Computed values

At the HSEsol level, the (110) Y3AlN surface (Cmcm, orthorhombic) (13.6 Å thick film) (remark: doubtful: it includes the strain energy of another functional's geometry) shows a surface energy of 1.23 J/m².